{"compound": "amorphous HfO2 with 6.7 OH/nm²", "system": "reaction O-[C8H11O2Si]* + Hf(NMe2)4 → O-Hf(NMe2)3* + [C8H11O2Si]NMe2* (Hf(NMe2)4 = tetrakis(dimethylamido)hafnium) at a full inhibitor layer of trimethoxy(phenyl)silane (bound by SiPh(OMe)3 + H* → SiC8H11O2* + CH4O; 2.5 per nm²), less one molecule per cell,, slab cell with a surface area of 1.19 nm²", "method": "r2SCAN+rVV10", "remark": "an unconfirmed saddle; one patch of a glass that a learned potential made; the reference layer relaxed to a lower form", "reacting Si-N distance at the transition state [Å]": 2.77, "reacting Hf-O distance at the transition state [Å]": 2.81, "reacting Si-O distance at the transition state [Å]": 1.72, "reacting Hf-N distance at the transition state [Å]": 2.10}
{"compound": "amorphous Al2O3 with 7.2 OH/nm²", "system": "reaction O-[C4H12NSi]* + Mo(NtBu)2(NMe2)2 → O-Mo(NtBu)2(NMe2)* + [C4H12NSi]NMe2 (Mo(NtBu)2(NMe2)2 = bis(tert-butylimido)bis(dimethylamido)molybdenum) at a full inhibitor layer of bis(dimethylamino)dimethylsilane (bound by SiMe2(NMe2)2 + H* → SiC4H12N* + C2H7N; 1.8 per nm²), slab cell with a surface area of 1.11 nm²", "method": "r2SCAN+rVV10", "remark": "an unconfirmed saddle; one patch of a glass that a learned potential made; the slab has a lower form", "reacting Si-N distance at the transition state [Å]": 1.83, "reacting Mo-O distance at the transition state [Å]": 2.12, "reacting Si-O distance at the transition state [Å]": 2.26, "reacting Mo-N distance at the transition state [Å]": 2.30}
{"compound": "amorphous SiO2 with 4.1 OH per nm²", "system": "reaction O-[C5H15N2Si]* + Hf(NMe2)4 → O-Hf(NMe2)3* + [C5H15N2Si]NMe2 (Hf(NMe2)4 = tetrakis(dimethylamido)hafnium) at a full inhibitor layer of tris(dimethylamino)(methyl)silane (bound by SiMe(NMe2)3 + H* → SiC5H15N2* + C2H7N; 1.4 per nm²), less one molecule per cell,, 1.45 nm² cell", "method": "r2SCAN+rVV10", "remark": "one patch of a glass that a learned potential made; the slab has a lower form", "reacting Si-N distance at the transition state [Å]": 2.45, "reacting Hf-O distance at the transition state [Å]": 4.02, "reacting Si-O distance at the transition state [Å]": 1.66, "reacting Hf-N distance at the transition state [Å]": 2.16}